LaAc3Ni2Pd2 [Pmm2]
functional: GGA-PBEsol
density: 9.53 g/cm³
states at Fermi level: 0.71 per eV per atom

Mg4O3(CN2) [R-3m]
functional: r2SCAN meta-GGA
density: 3.17 g/cm³
energy above competing phases: 36 meV/atom
cohesive energy: 5.31 eV/atom

BaTl2Bi [Fm-3m]
functional: GGA-PBEsol
density: 9.77 g/cm³
states at Fermi level: 0.82 per eV per atom

LiLu2In [Fm-3m]
functional: r2SCAN meta-GGA
density: 8.18 g/cm³
energy above competing phases: 26 meV/atom
cohesive energy: 3.45 eV/atom
states at Fermi level: 0.62 per eV per atom